pristine β-Si3N4(0001), surface N atom (bonded to 2 Si, and to C of the adsorbate; 0.2 Å below the adsorbate-free surface's top heavy atom) beside reacted dicobalt hexacarbonyl tert-butylacetylene (split into C12H9Co2O6 (on N and Si) and H (on N)), coverage 0.67 per nm² by r2SCAN on r2SCAN+rVV10 geometries (remark: the surface is metastable, as it has a lower form; other products may be lower) → ground-state QTAIM charge of N -1.90 e, Bader atomic charge q(N) in the core-hole final state, hole charge counted -1.53 e
gallium mononitride, Mo_{i} defect, charge +4 by DFT-r2SCAN → Bader partial charge q on one nitrogen atom lying 1.8 Å from the defect center -1.28 e, avg. Bader charge (2 N sites, 2.2 Å from defect center) -1.58 e, avg. Bader charge (2 N sites, 2.3 Å from defect center) -1.59 e, Bader partial charge q on one gallium atom lying 2.4 Å from the defect center 1.50 e, avg. Bader charge (4 Ga sites, 2.6 Å from defect center) 1.57 e, Bader partial charge q on one nitrogen atom lying 2.9 Å from the defect center -1.61 e